According to RPBE-D3//r²SCAN+rVV10, HBr adsorbed on bare zinc-blende ZnS(110) (coverage 0.82 per nm², reacted: split into Br (on Zn) and H (on S), 1 Br-H bond opened) (remark: the same calculation in r2SCAN+rVV10 missed its lab check; other products may be lower) has a reaction energy for chemisorption from the gas, with reaction at the surface (negative = exothermic) of -0.54 eV.

According to DFT (LDA), a bilayer of HfSSe (S-Hf-Se from the bottom) on HfS2 in AbC BaC stacking (sites lettered from the bottom, anions in capitals, strained to a common lattice) (remark: not checked against measurements) has a stacking energy with respect to AbC AcB of -2.15 meV per unit cell, a van der Waals gap (distance between facing atomic planes) of 2.893 Å, a Δφ (electrostatic potential in vacuum, above minus below) of -80.5 mV, a wavenumber of the rigid-layer shear mode of 12.6 cm^-1 and a wavenumber of the rigid-layer breathing mode of 31.4 cm^-1.

According to optB88-vdW//rev-vdW-DF2, the reaction NH* + O* → OH* + N* on Al/Cu-terminated θ-CuAl2(101) (remark: the same calculation in rev-vdW-DF2 missed its lab check) has an activation energy relative to the separately adsorbed reactants of 1.47 eV.

At the r²SCAN+rVV10 level, bixbyite Y2O3(111) with 9.3 O nm⁻² substituted by S, starting from the clean surface (surface unit cell of 1.94 nm²) (remark: a rebuilt layer, which a real surface needn't reach) shows a mean net atomic charge (Bader) before modification, surface Y that gains 1 added S neighbours of 2.20 e, an average Bader charge on surface Y atoms with 1 added S, after surface modification of 2.17 e, a starting mean length of the surviving Y–O back bonds at surface Y to which 1 added S will be bonded of 2.272 Å and a mean Y–O back-bond length after modification, intact back bonds of surface Y bonded to 1 added S of 2.286 Å.

At the DD-RSH-CAM level, molybdenum in an interstitial position (Mo_i) in tetragonal GaAlSb2 [P-4m2] (alloy with an ordered atomic arrangement) (remark: a lower state may be missing; this method missed its lab check on levels) shows a photoluminescence linewidth at 300 K for recombination of a conduction-band electron with the defect in charge state +1 of 0.20 eV.

According to transition-state theory on r²SCAN+rVV10, a single Na adatom on the bare Ti termination of TiN(111) (remark: this method missed its lab check on barriers; a barrier under about 0.01 eV isn't resolved; the slab's magnetism may be an artefact; the prefactor is assumed, and may be tenfold off; only a scale, as the barrier is under 3 kT) has a rate constant k_hop(25 °C) per path, easiest direction of 5.1e+12 s⁻¹, a rate constant k_hop(100 °C) per path, easiest direction of 6.7e+12 s⁻¹, a rate constant k_hop(250 °C) per path, easiest direction of 9.8e+12 s⁻¹ and a rate constant k_hop(400 °C) per path, easiest direction of 1.3e+13 s⁻¹.

According to r²SCAN with half a core hole, an O atom (neighbours Ga at 1.88 Å (which has 5 O), Ga at 2.01 Å (5 O), Zn at 2.02 Å (4 O), Zn at 2.30 Å (4 O)) in amorphous Ga-Zn oxide (Ga:Zn = 5:1) (defect-free, quenched sample 5, 1 eV broadening, energy scale calibrated to ZnO's measured peak) (remark: not checked against measurements; a learned potential made the glass) has an oxygen K-edge photoabsorption cross section at peak 1 of 3 of 0.91 Mb, a σ_peak (O K-edge, 2nd of 3 peaks) of 1.20 Mb and an O K-edge XAS peak height (absolute cross section, 3rd of 3 peaks) of 0.92 Mb.

At the DFT-r2SCAN level, an O atom (bonded to 4 In; 3.41 Å from the defect) at an O vacancy (charge +2; the missing O was bonded to 4 In; nearest metals In at 2.2 Å, In at 2.4 Å, In at 2.5 Å, In at 2.5 Å and In at 3.0 Å) in amorphous In-Ga-Zn oxide (In:Ga:Zn = 3:2:1) (remark: such values missed their lab check; a learned potential made the glass; the sign means little, as η is near 1) shows a ¹⁷O QCC (C_Q) of -1.87 MHz and a quadrupolar asymmetry of 0.97.

At the rev-vdW-DF2 level, Ir(EtCp)(cod) adsorbed on Ir(211) precovered with 5.5 H per nm² (1.82 nm² cell, cod: 1,5-cyclooctadiene) (remark: this method missed its lab check on clean surfaces; an adsorbate's ring lies on the surface, and has nearly left its metal) shows a surface binding energy of the adsorbate, Eb (negative if bound) of -2.96 eV and an adsorption energy relative to that on the clean surface (positive = destabilized) of 1.39 eV.

At the DFT-r2SCAN level, the V_Al–Ar complex in cubic OsAl [Pm-3m] (7 Al and 4 Os neighbouring Ar, after migration of one Os from its own sublattice to that of Al) shows a shortest Ar-Al interatomic distance of 2.45 Å, a shortest Ar-Os interatomic distance of 2.83 Å and a d(Ar–V_Os) with the vacancy at the nearest ideal Os site of 0.46 Å.

At the r²SCAN with a full core hole level, an O atom (of a hydroxyl; neighbours In at 2.08 Å (which has 5 O), In at 2.32 Å (6 O), In at 2.39 Å (6 O); H at 1.013 Å; 1.01 Å from the defect) at interstitial H (charge +1; as a hydroxyl; nearest metals Zn at 2.5 Å, In at 2.6 Å, In at 2.6 Å, In at 2.7 Å and In at 3.1 Å) in amorphous In-Zn-O with In:Zn = 1:1 (1 eV broadening, energies calibrated against the measured ZnO peak) (remark: such values missed their lab check; a learned potential made the glass; includes a lasting rearrangement of the glass) shows an O K-edge onset energy (σ = 0.25 Mb) of 532.45 eV, a centre of gravity of the oxygen K-edge X-ray absorption spectrum over 528–548 eV of 539.63 eV, a photon energy of the 1st of 3 absorption maxima at the oxygen K edge of 535.5 eV, an energy of the 2nd of 3 maxima in the oxygen K-edge X-ray absorption spectrum of 539.9 eV and an O K-edge XAS peak energy E_peak (3rd of 3) of 541.6 eV.

At the optB88-vdW//rev-vdW-DF2 level, HCOOH(ads) → COOH(ads) + H(ads) on Rh(211) at a Cl precoverage of 5.6 nm⁻² (1.07 nm² surface supercell) (remark: the same calculation in rev-vdW-DF2 missed its lab check on clean surfaces' barriers; the layer rearranges into a higher form than its reference, and a lower one may exist; the barrier may be too high, as the path starts above the reactants' lowest state) shows a reverse activation barrier from the separately adsorbed products of 0.69 eV.

At the r²SCAN on r²SCAN+rVV10 geometries level, a free-standing (0001) film of 7 cation layers cut from wurtzite (P63mc) GaN (2×2 cell, with 3 × (OH⁻ added on the positive face and H⁺ added on the negative face), doped with 1 Al for Ga per 35 Å² cell, dopants in the outermost cation layer at the polarization's positive face) (remark: not checked against measurements) shows a solution energy (taking up wurtzite AlN and giving off wurtzite GaN) of -0.475 eV per Al.

According to ωB97X-D3(BJ), the abstraction reaction Cl + Sc(N(CH3)2)3 → Sc(CH3NCH2)(N(CH3)2)2 + HCl (gas phase) has a reacting C-H bond length in reactant 1 of 1.11 Å, a Mayer bond order of the first reactant's reacting carbon–hydrogen bond of 0.95, a Sc partial charge in the first reactant (Hirshfeld scheme) of 0.68 e and a reaction-centre C charge in the first reactant by Hirshfeld partitioning of -0.07 e.

According to r²SCAN+rVV10, the reaction Sc* + 3 F* + SiBr4(g) → Sc vacancy + ScF2Br(g) + SiFBr3(g) at a top Sc atom (originally bonded to 6 F) on six-coordinated surface site of ScF3(100) (surface unit cell of 1.62 nm²) (remark: this method missed its lab check on which materials etch; includes a rearrangement of the surface; the vacancy's form may be peculiar to r2SCAN+rVV10) has an overall ΔE per removed atom of 4.08 eV.

At the HSE06 on r²SCAN geometries level, an O atom (neighbours Zn at 2.00 Å (which has 4 O), Zn at 2.01 Å (4 O), Zn at 2.05 Å (4 O), Zn at 2.06 Å (4 O); 2.86 Å from the defect) at an O vacancy (charge +2; the missing O was bonded to 1 Ga and 3 Zn; nearest metals Zn at 2.2 Å, Zn at 2.4 Å, Zn at 2.8 Å, Ga at 2.9 Å and Ga at 3.1 Å) in amorphous Ga-Zn-O with Ga:Zn = 1:5 (remark: such values missed their lab check; a learned potential made the glass; includes a lasting rearrangement of the glass) shows a ¹⁷O QCC (C_Q) of -0.90 MHz and a quadrupolar asymmetry of 0.63.

At the DD-PBE0 on HSE06 geometries level, a substitutional manganese impurity at the gallium site next to a substitutional oxygen impurity at the nitrogen site (MnGa–ON) in wurtzite gallium(III) nitride (0 charge state, S = 5/2, symmetry close to Cs) shows a total spin-up minus spin-down population of the Ga atoms of 0.10 electrons, a total spin-up minus spin-down population of the Mn atoms of 4.55 electrons, a total spin-up minus spin-down population of the N atoms of 0.28 electrons and a total spin-up minus spin-down population of the O atoms of 0.07 electrons.

At the rev-vdW-DF2 level, the reaction AlH3(N(CH3)3)* → AlH2(N(CH3)3)* + H* on Mo(110) precovered with 2.3 acac per nm² (1.75 nm² cell, acac: acetylacetonate) (remark: this method missed its lab check on clean surfaces' barriers; the layer has a lower arrangement that the search missed) shows an Ea,app (from the gas-phase reactant) of -2.85 eV.

At the rev-vdW-DF2//r²SCAN+rVV10 level, the reaction B-O-H* + SiCl4 → B-O-SiCl3* + HCl (next cycle's ligand exchange; following O-H* + BCl3 → O-BCl2* + HCl and then O-BCl2* + H2O → O-BCl(OH)* + HCl and then O-BCl(OH)* + H2O → O-B(OH)2* + HCl; the grafted B is bonded to one O of the surface) on hydroxylated α-cristobalite SiO2(101) (single silanols, 4.9 OH/nm²) (1.63 nm² surface cell) (remark: r2SCAN+rVV10 missed its lab check on barriers) shows a forward barrier from the adsorbed state of 1.05 eV, a saddle-point energy relative to the reactant asymptote of 0.64 eV, an E(TS) − E(adsorbed products) of 1.11 eV and an overall activation energy (maximum energy increase from any state to any later state, including desorption) of 1.05 eV.

At the r²SCAN-D4//ωB97X-D3(BJ) level, the product complex of the gas-phase abstraction Co(tmeda)Cl2 + O → Co(CH3N(CH2)CH2CH2N(CH3)CH3)Cl2 + OH (quartet; tmeda: tetramethylethylenediamine) (remark: not checked against measurements) shows an enthalpy minus the summed enthalpies of the isolated reactants, all at 298 K of -327.1 kJ/mol.

At the binary-encounter-Bethe (BEB) theory on G0W0 levels//ωB97X-D3(BJ) level, gaseous GaCl(AsH3) (name: (arsine)chlorogallium) (remark: not checked against measurements) shows a total ionization cross section at an incident electron energy of 70 eV of 12.6 Å², a total ionization cross section at an incident electron energy of 100 eV of 11.8 Å², a total ionization cross section at an incident electron energy of 200 eV of 9.05 Å², a total ionization cross section at an incident electron energy of 500 eV of 5.32 Å² and a total ionization cross section at an incident electron energy of 1000 eV of 3.28 Å².

At the B3LYP-D4/C-PCM level, the aqueous cleavage of the Sn-O bond of Sn(OH)F2-OSn(OH)3 (a cluster model of SnO2) by HF with H3O⁺ (3 further explicit waters, etchant at 1 mol/L, its parts already together, a path on which the metal first binds the new group) (remark: this method missed its lab check; the metal has fewer neighbors than in many solids, so may react far more easily than its film; the metal may hold too few waters; ωB97M-V's barriers on metals are below measured ones; forms with a further bridge, which can be much lower, were left out) shows a ΔG at 25 °C from the lower to the upper of the two points defining the ωB97M-V barrier of 80.0 kJ/mol.

At the DFT-r2SCAN level, an O atom (bonded to 2 In, 1 Ga and 1 Zn; 2.53 Å from the defect) at an O vacancy holding one H (charge -1; as H on metal; the missing O was bonded to 2 In and 1 Zn; nearest metals In at 1.8 Å, In at 1.9 Å, Zn at 2.2 Å, Ga at 2.8 Å and Ga at 3.0 Å) in amorphous InGaZnO4 (remark: not checked against measurements; a learned potential made the glass; the structure isn't a minimum in HSE06; it may ionize in a larger cell; metals trap two of the electrons, and in HSE06 such forms are almost never as stable as charge +1; without the cell's charged background, about 0.2 eV higher per unit of positive charge; with the core hole its sign may differ) shows an O 1s BE shift (initial state only) vs. mean O BE of the defect-free film of -0.28 eV and an O 1s binding energy shift in the initial-state approximation, relative to the same atom without the defect of 0.02 eV.

At the DFT-HSE06 level, antisite gallium on the antimony sublattice next to antisite gallium on the antimony sublattice (GaSb–GaSb) in zinc-blende gallium antimonide (most stable configuration of each charge state) (remark: the pair may not be bound; it may have changed its form; not checked against measurements) shows an ε(-2/-3) − E_VBM at ΔV/V = -1.5% (hydrostatic) of 0.662 eV, an ε(-2/-3) − E_VBM at -2% (001) biaxial strain, lowest-energy orientation of 0.693 eV and a defect level E(-2/-3) − Ev in the most stable orientation, uniaxially stressed along [110] to -1% strain of 0.659 eV.